| crystal | symmetry | system | method | remark | result |
|---|---|---|---|---|---|
| Ga3GeNi4 | P4/mmm | - | SevenNet-l3i5 (machine-learned potential) | doubtful: it relaxed to a cell whose proportions differ from the given one's by over 8% | lowest Γ-point phonon frequency excluding acoustic modes (imaginary reported as negative) 58.75 cm^-1 |
| wolframite-type InVO4 | P2/c | +1.5% biaxial strain in the (001) plane | DFT-HSE06 | - | calculated bandgap 3.03 eV |